DFT results

Task: estimate the r²SCAN+rVV10 result for a C4H6AgN3(100) slab (I-42d) (terminated by 2 H, with NH2 (out of C2NH2), 2 C, 2 C (out of C2NH2) and 2 H beneath).
Answer: filled surface-state position with respect to the VB maximum 0.45 eV and azimuthally averaged tensile surface stress 0.1 N/m

Task: estimate the r²SCAN+U result for a scandium chromite(100) slab (Pnma) (terminated by 2 O, with ScO beneath).
Answer: filled surface-state position with respect to the VB maximum 0.28 eV, empty surface state depth below EC 0.79 eV and azimuthally averaged tensile surface stress 0.7 N/m

Q: What does r²SCAN+rVV10 give for a C3H5LiO4(010) slab (P2_1/c) (H-terminated, with O beneath)?
A: The filled surface-state position with respect to the VB maximum is 0.44 eV and the azimuthally averaged tensile surface stress is -0.2 N/m.

Q: What does r2SCAN give for a K4Mo2O6S2·3H2O(10-1) slab (C2/c) (terminated by half a plane of O, with half a plane of H, half a plane of O, O, H, half a plane of H, MoO, H, half a plane of O and K beneath)?
A: The filled surface-state position with respect to the VB maximum is 0.59 eV and the azimuthally averaged tensile surface stress is 0.2 N/m.

Task: estimate the r²SCAN+rVV10 result for the (100) surface of CsCuUSe3 (Cmcm) (ending in CsCuUSe3 over CsCuUSe3).
Answer: filled surface-state position with respect to the VB maximum 0.18 eV, empty surface state depth below EC 0.11 eV and azimuthally averaged tensile surface stress 0.1 N/m

Task: estimate the r2SCAN result for a MnY2S4(010) slab (Cmc2_1) (S-terminated, with S and Y beneath).
Answer: filled surface-state position with respect to the VB maximum 0.29 eV and azimuthally averaged tensile surface stress 0.9 N/m

Task: estimate the r2SCAN result for a CdLiCsP2O7(210) slab (Pmc2_1) (terminated by half a plane of O, with half a plane of Cs2Li4O4, half a plane of O and O beneath).
Answer: filled surface-state position with respect to the VB maximum 1.33 eV, empty surface state depth below EC 0.38 eV and azimuthally averaged tensile surface stress -0.3 N/m

Task: estimate the r2SCAN result for a Ca2GeB2O7(101) slab (P-42_1m) (terminated by O (out of BO3), with Ca, BO2 (out of BO3) and GeO beneath).
Answer: filled surface-state position with respect to the VB maximum 0.20 eV, empty surface state depth below EC 0.75 eV and azimuthally averaged tensile surface stress 0.6 N/m

Task: estimate the r²SCAN+rVV10 result for a C13H14Cl2N2Zn(001) slab (P2_1/m) (terminated by 2 H, with 2 H and H2Cl beneath).
Answer: filled surface-state position with respect to the VB maximum 0.31 eV and azimuthally averaged tensile surface stress 0.1 N/m

Task: estimate the r2SCAN result for a MoCu2O4(110) slab (Fddd) (O-terminated, with Cu2MoO2 beneath).
Answer: filled surface-state position with respect to the VB maximum 0.13 eV and azimuthally averaged tensile surface stress -0.1 N/m

Task: estimate the r2SCAN result for a MgSr2Ge2O7 melilite(101) slab (terminated by O (out of GeO), with Sr, O, O, Ge (out of GeO) and O beneath).
Answer: filled surface-state position with respect to the VB maximum 0.87 eV and azimuthally averaged tensile surface stress 0.2 N/m

Task: estimate the r2SCAN result for an alpha-strontium metatantalate(010) slab (terminated by half a plane of SrO2, with O beneath).
Answer: filled surface-state position with respect to the VB maximum 0.22 eV and azimuthally averaged tensile surface stress 1.3 N/m

Q: What does r²SCAN+rVV10 give for a Bi4P6Se18(-111) slab (P-1) (terminated by 6 Se, with Se beneath)?
A: The filled surface-state position with respect to the VB maximum is 0.17 eV and the azimuthally averaged tensile surface stress is 0.1 N/m.

Q: What does r2SCAN give for a germanium disulphide(001) slab (I-42d) (terminated by half a plane of Ge, with 2 S beneath)?
A: The filled surface-state position with respect to the VB maximum is 0.56 eV and the azimuthally averaged tensile surface stress is 0.6 N/m.

Task: estimate the r2SCAN result for an IrY2O6(010) slab (P2_1/c) (O-terminated, with O and Y beneath).
Answer: filled surface-state position with respect to the VB maximum 0.27 eV and azimuthally averaged tensile surface stress -0.3 N/m

Q: What does r2SCAN give for a TiCu2Rb2S4(101) slab (P4_2/mcm) (S-terminated, with S beneath)?
A: The filled surface-state position with respect to the VB maximum is 0.69 eV, the empty surface state depth below EC is 0.77 eV and the azimuthally averaged tensile surface stress is 0.0 N/m.